DFT results

compound  space group  case  method  result
LiCuAl2Se4  I-4  -  DD-r2SCANH with spin-orbit coupling  excess of the least direct gap over the band gap by DD-r2SCANH 0.00 eV
Ta3Ga7Al2  C2/m  -  r2SCAN meta-GGA  magnetic moment 0.0 μB/atom
BaTh2S4(001) slab  Cmcm  -  r2SCAN meta-GGA  work function 3.0 eV
Pd2AuPb(111) slab  P4/mmm  -  r2SCAN meta-GGA  work function 4.4 eV
MgIr(111) slab  Pm-3m  -  r2SCAN+rVV10  surface energy 2.0 J/m2
TaW4(105) slab  I4/mmm  -  r2SCAN meta-GGA  surface energy 3.4 J/m2
Ti2CuAu  P4/nmm  -  r2SCAN meta-GGA  volume 16 Å³/atom
SnS2 (tin disulfide)  Fd-3m  -  a fit to the RPA's screening (on r2SCAN's bands)  inverse range of the screening 1.27 Å⁻¹
Co3RhSn4  P-62m  neutral V_{Sn} center, Sn-rich  r2SCAN meta-GGA  formation energy 1.8 eV
TaNb4S4  I4/m  (110) surface  r2SCAN meta-GGA  work function 3.5 eV
Ni3Ga2Sb  P6/mmm  -  DFT-LDA  magnetic moment 0.0 μB/atom
LuPa3N4(001) slab  P4/nmm  -  r2SCAN meta-GGA  work function 1.6 eV